1. a-InGaO (In:Ga = 1:5), O atom (bonded to 3 Ga at 1.84 to 1.92 Å), defect-free, melt-quenched sample 6: r2SCAN (remark: such values missed their lab check; a learned potential made the glass) ¹⁷O quadrupolar coupling constant C_Q 6.34 MHz, η (EFG) 0.28
2. pristine β-Ga2O3(010), N atom (bonded to 2 C and Si, and to Ga of the surface; one of 2 alike) of intact adsorbed SiMe2(NMe2)2, coverage 0.73 × 10¹⁴ cm⁻²: r²SCAN ΔSCF on r²SCAN+rVV10 geometries (remark: not checked against measurements; the surface is metastable, as it has a lower form; at best metastable, as a reacted form is lower) ΔBE(N 1s) relative to N bonded to 2 C and 1 Si in Me2Si(NMe2)2(g) 2.38 eV, ΔBE_initial(N 1s) vs. N bonded to 2 C and Si in SiMe2(NMe2)2(g) 3.79 eV, final-state screening contribution to the N 1s core-level shift vs N bound to 2 C and one Si in gaseous bis(dimethylamino)dimethylsilane -1.41 eV
3. AlN, Al-site Ca (Ca_Al), charge +1, spin 1, about Cs symmetry, nucleus: Al with 4 N at 1.85 to 1.91 Å, 1.91 Å from the atom with the most spin, mean of 2 alike: HSE06 quadrupole coupling constant C_Q(²⁷Al) 6.47 MHz, quadrupole asymmetry parameter 0.70, Voronoi atomic spin population ρ -0.005 electrons, s-orbital spin population in the atom's PAW sphere -0.003 electrons, spin-up minus spin-down p occupation in the atom's PAW sphere -0.006 electrons, d-orbital spin population in the atom's PAW sphere 0.003 electrons
4. TaAl3 [I4/mmm], D022 structure, uniaxial tension along [001] at a constant hydrostatic pressure of 4 GPa, all other stress components relaxed, stress and strain measured from the hydrostatic state: r2SCAN (remark: past the first instability in r2SCAN) transverse strain perpendicular to the loading direction and to [100] at 32.5% tensile strain -2.4 %
5. quartz (SiO2) [P3221], C–K defect pair (C_O–K_i), charge +1, spin 1, about C1 symmetry, nucleus: Si with 4 O at 1.61 to 1.62 Å, 4.32 Å from the atom with the most spin: DD-PBE0 on HSE06 geometries Voronoi atomic spin population ρ 0.002 electrons
6. amorphous InGaZnO4 of low density (5.24 g/cm³), O atom (bonded to 2 In and 1 Zn; 2.08 Å from the defect) at an O vacancy with one H 3.7 Å away (charge -1; as H on metal; the missing O was bonded to 1 In and 2 Zn; the metals nearest to the vacant site are In at 1.7 Å, Zn at 1.8 Å, Zn at 1.9 Å, Zn at 2.5 Å and Zn at 3.2 Å): r2SCAN (remark: such values missed their lab check; a learned potential made the glass; metals trap two of the electrons, and in HSE06 such forms are almost never as stable as charge +1) ¹⁷O quadrupolar coupling constant C_Q 2.96 MHz, η (EFG) 0.71
7. non-crystalline MgAl2O4, reaction Mg-O + HF → Mg-F + H-O of one molecule with one Mg-O bond, one scissile bond of 2.01 Å picked for a low-energy TS, attacked Mg centre bearing 5 O, departing O bearing 2 Al and 1 Mg at 98° and 151° to the scissile bond: transition-state theory on r²SCAN+rVV10 (remark: not checked against measurements; a learned potential made the glass; other bonds change too; the search is unsure in glasses with a metal; includes the molecule's move from another atom, where it may react more easily; the attacked bond doesn't fully break; no tunnelling or back reaction) log10 of the rate constant in s⁻¹ from the pre-reaction complex at 400 °C 11.7, log10 of the rate constant in s⁻¹ from the pre-reaction complex at 900 °C 12.1
8. Sn at the coincidence interface of Ir(111) with Si-terminated 3C-SiC(111), one solute atom per 0.77 nm², matched at 4:3 surface cells, rotated by 30°, SiC strained by 1.9% and 1.9%: RPBE (remark: the same calculation in r2SCAN missed its lab check; an idealized interface, with no sites tried inside the SiC; the conductor would break within itself first; includes a transfer of charge that parted faces wouldn't have) effect of solute on work of separation, per solute atom, Rice-Wang (positive = cohesion-enhancing, negative = embrittling), SiC-side fracture surface carrying the solute -1.54 eV
9. gas-phase dissociative electron attachment e⁻ + GaMe2(iPr-amd) → GaMe(iPr-amd)⁻ + CH3, iPr-amd: N,N'-diisopropylacetamidinato: PBE0-D3(BJ)//ωB97X-D3(BJ) (remark: not checked against measurements) thermodynamic energy threshold E_thr at 0 K 2.47 eV
10. GaN, Mn–F defect pair (Mn_Ga–F_i), charge +2, spin 1/2, about Cs symmetry, nucleus: N with 1 Mn at 1.56 Å and 1 Ga at 2.03 Å, 1.56 Å from the atom with the most spin: PBEsol on HSE06 geometries (remark: may be spin-contaminated) ¹⁴N Fermi contact hyperfine constant -4.83 MHz, ¹⁴N anisotropic hyperfine constant b (A∥ = a + 2b) -5.87 MHz, ¹⁴N quadrupole coupling constant e²qQ/h 3.54 MHz, Voronoi atomic spin population ρ -0.067 electrons
11. adsorbate-free Ge(100) with buckled Ge-Ge dimers in a p(2×2) arrangement, In atom (in CH3In; bonded to C, and to 2 Ge of the surface) of the adsorbed product of the step InMe2* → InMe* + Me* (earlier: InMe3 dissociates at its bond to Me), coverage 0.78 × 10¹⁴ cm⁻²: r²SCAN ΔSCF on r²SCAN+rVV10 geometries (remark: not checked against measurements; the product may have lower forms) In 3d5/2 core-level shift vs. In bonded to 3 C in gas-phase TMIn -1.46 eV, initial-state contribution to the In 3d5/2 core-level shift relative to In bonded to 3 C in gaseous InMe3 1.32 eV, core-hole screening contribution to the In 3d5/2 BE shift, referenced to In bonded to 3 C in gaseous TMI -2.78 eV
12. adsorbed O2 on Ir(111) with preadsorbed CO at 7.8 per nm², supercell area of 1.03 nm²: rev-vdW-DF2 net Bader charge of the adsorbate -0.72 e, work function change upon adsorption, ΔΦ 0.10 eV, highest-frequency harmonic mode of the adsorbate 701 cm^-1
13. monoclinic HfO2(001) slab supported on non-crystalline SiO2, Si atom (bonded to 3 O at 1.68 to 1.71 Å and 1 Hf at 2.86 Å; 1.3 Å from the defect's centre; 0.6 Å into the amorphous SiO2 from the interface) at an O vacancy (charge -1; spin moment 1 μB; 0.6 Å into the amorphous SiO2 from the interface) in a stack: PBEsol ΔSCF on HSE06 geometries (remark: atoms' shifts narrowly missed their lab check; one small model of the interface; the mean of any spin-split line; the frozen core made Si's shifts 12% too large in test molecules) ΔE_B(Si 2p) referenced to the average line position inside the a-SiO2 layer without the defect -2.47 eV
14. nonpolar orthorhombic Pbcn polymorph of HfO2 at cation fractions of 3.12% La and 3.12% P, stress-free, Hf30LaPO64 SQS supercell, one configuration: HSE06 on r²SCAN+rVV10 geometries (remark: not checked against measurements) ΔE_HOMO relative to the polar Pca2_1 phase, aligned at the anions -0.17 eV, conduction band minimum relative to that of the polar Pca21 phase (aligned at the anions) 0.14 eV
15. migration of atomic nitrogen out toward the Al-terminated (001) face of θ-phase CuAl2, weakest-bound of 7 N adatoms per supercell (9.6 atoms/nm²), from its preferred site 2.15 to 5 Å below the surface to its preferred subsurface site in the top 2.15 Å, others still adsorbed: RPBE + harmonic transition-state theory on rescaled rev-vdW-DF2 geometries and vibrations (remark: not checked against measurements; the layer reconstructs the surface, and other reconstructions may be lower; a whole plane shifted sideways, so it may depend on the slab's size; metastable, as a structure with another adatom moved lies lower; a lower minimum on the inner side makes the barrier from there higher; the saddle leads to a state with another adatom moved) log10 of the rate coefficient in 1/s at 200 °C 1.7, log10 of the rate coefficient in 1/s at 300 °C 3.7, log10 of the rate coefficient in 1/s at 400 °C 5.1
16. alpha-Al2O3, Ca–Ge defect pair (Ca_Al–Ge_Al), charge +1, spin 1/2, about C1 symmetry, nucleus: O with 4 Al at 1.87 to 2.18 Å and 1 O at 2.12 Å, with the most spin: HSE06 spin-up minus spin-down p occupation in the atom's PAW sphere 0.420 electrons